Simulation summary

rhombohedral In3BP3As (#160) by HSEsol → electronic density of states near the Fermi level (within about 0.2 eV) 0.026 states/eV per atom